Computed values

With r²SCAN+rVV10, we obtain for an O vacancy at the 180° domain wall on (010) in polar orthorhombic (Pca2₁) Hf₀.₅Zr₀.₅O₂ (with the tetragonal pattern reversed and the polar layers in register, which is locally Pbca, cations ordered in planes that alternate along c, at +1% biaxial strain across the polar axis, charge +2, defect at (0.25, 0.75, 0.25) of the non-polar parent's cell, 3-fold O site, one defect per 53 Å² of wall, wall moving with oxygen crossing the cation plane) (remark: not checked against measurements; uncorrected for its images' field, which can attract the wall) a barrier for the wall to step through the defect (easier direction) of 0.943 eV, a barrier for the wall to step through the defect (harder direction) of 1.064 eV, a highest overall climb for the wall to pass the defect (easier direction) of 1.111 eV and a highest overall climb for the wall to pass the defect (harder direction) of 1.111 eV.